At the RPA, on RPBE's structures level, a (101)-oriented surface of SnPdSe2 (Pmn21, #31) (sites: 1) shows an E_ads(O) from the RPA of 1.32 eV.

At the r²SCAN level, B_i in Al3Zr3C5 (P63/mmc, #194) shows a binding energy E_b of one inserted B atom of -3.34 eV, a volume occupied by a single inserted B atom of 7.8 Å^3 and a change in total magnetic moment of the cell on adding one B atom of 0.00 μ_B.

According to r²SCAN, a (01-13)-oriented surface of Mo4Nb3Ti2 (P-3m1, #164) has a specific surface energy of 2.73 J m⁻².

At the r2SCAN+rVV10 level, Ti2AuPb27O33 (P1, #1) shows a ΔE_f of -1.37 eV/atom.

According to r²SCAN, a (101)-oriented surface of Nb2B (I4/mcm, #140) has a workfunction of 3.39 eV.

According to HSE06, Y2GeSe4 (Fd-3m) has a theoretical band gap of 1.60 eV.

According to a learned potential, on slabs that it relaxed and DFT didn't, ZrB12 (Fm-3m) (face: (1 0 0)) has a Wulff-averaged surface energy from slabs optimized by a machine learning interatomic potential without DFT relaxation of 3.14 J m⁻², a fractional contribution of the dominant facet family to the Wulff surface area, using MLFF-relaxed rather than DFT-relaxed slabs of 43 %, a flatness of the Wulff construction from slabs optimized with a machine-learned interatomic potential and not with DFT of 1, an elongation of the Wulff polyhedron based on surface slabs relaxed by a machine-learned force field instead of DFT of 1, a Wulff particle sphericity Ψ (surface slabs relaxed by a machine-learning force field, not DFT) of 0.97 and a proportion of the equilibrium habit covered by {100} faces, based on MLP-relaxed slabs without DFT re-relaxation of 25.1 %.

At the r²SCAN level, interstitial Ni in Ta3Si (P42/n) shows a binding energy E_b of one inserted Ni atom of -2.11 eV, a volume occupied by a single inserted Ni atom of 13.2 Å^3 and a change in total magnetic moment of the cell on adding one Ni atom of 0.00 μ_B.

At the r²SCAN level, a (10-10)-oriented surface of Cu2Pd3Ba (P6/mmm, #191) shows a DFT-r2SCAN adsorption energy of atomic hydrogen of -0.59 eV, a DFT-r2SCAN adsorption energy of atomic sulfur of -2.20 eV and a r²SCAN adsorption energy difference ΔE_H* − ΔE_S* of 1.61 eV.

At the r²SCAN level, Fe5Si3O12 (Cc) shows a maximum magnetic moment on an individual atom of 3.93 μ_B, a volume magnetization μ_0M of 0.00 T and a magnetic energy difference ΔE = E_other − E_FM (lowest-energy other order) of -7 meV per magnetic atom.

At the RPA on RPBE's orbitals, for r2SCAN's lowest face level, Al2Sr3O6 (I4/mmm, #139) shows a γ_RPA of 0.78 J m⁻².

At the HSE06 level, GdInO3 (P63cm) shows a theoretical band gap of 3.44 eV.